* Cu(111) (clean surface), surface Cu atom (bonded to H and 9 Cu, and to Si of the adsorbate; 0.1 Å above the adsorbate-free surface's top heavy atom; one of 2 alike) beside reacted Si2H6 (split into 2 × SiH3 (on Cu)), coverage 1.14 per nm²: PBEsol ΔSCF on r2SCAN+rVV10 geometries (remark: its lab check passed, but had no case like this; other products may be lower) binding energy of the Cu 2p3/2 photoemission line (zero at the Fermi level, calibrated using one measured line) 933.03 eV, Cu 2p3/2 CLS relative to the substrate component 0.22 eV